Calculated properties

Task: estimate the DFT-r2SCAN result for wurtzite ZnO alloyed with Mg at 50% of cation sites, with Mg filling contiguous (0001) planes in turn (stress-free, Zn24Mg24O48 cell, single domain) (remark: not checked against measurements).
Answer: stiffness coefficient C11 208 GPa, stiffness coefficient C12 116 GPa, stiffness coefficient C13 102 GPa, stiffness coefficient C33 181 GPa and stiffness coefficient C44 47 GPa

Q: What does DFT-r2SCAN give for cleavage on the (111) plane of BaF2 (barium fluoride) (Fm-3m) (fluorite-type structure, cut between atomic planes 1.79 Å apart, with F outermost on both sides) (remark: not checked against measurements)?
A: The relaxed cleavage energy (sum over both faces, 1×1 cell) is 0.692 J m⁻², the rigid W_sep (both faces together, unrelaxed) is 0.719 J m⁻², the theoretical cohesive strength for rigid-block separation is 6.04 GPa, the opening displacement at peak traction is 0.45 Å and the unrelaxed cleavage energy per broken bond is 0.15 eV.